Simulation summary

Formula, System, Method, Remark, Result
adsorbate-free Cu (111) facet, "Cl atom (in Cl3W; bonded to W; one of 3 alike) of the adsorbed product of the step WCl4* → WCl3* + Cl* (earlier: WCl5 dissociates at its bond to Cl), adsorbate coverage of 1.14 per nm²", r2SCAN ΔSCF on r2SCAN+rVV10 geometries, "its lab check passed, but had no case like this; the product may have lower forms", "core-level Cl 2p3/2 binding energy (from the Fermi level, calibrated to one measured line) 198.66 eV"
adsorbate-free Co (0001) facet, "surface Co atom (bonded to 9 Co, and to C and O of the adsorbate; 0.1 Å above the adsorbate-free surface's top heavy atom) beside the adsorbed product of the step OMe* → H2C=O* + H* (earlier: OMe is adsorbed alone), adsorbate coverage of 1.19 per nm²", RPBE ΔSCF on r2SCAN+rVV10 geometries, "its calibration, in a metal, may not carry over; the product may have lower forms; about the mean of a spin-split line", "core-level Co 2p3/2 binding energy (from the Fermi level, calibrated to one measured line) 778.28 eV"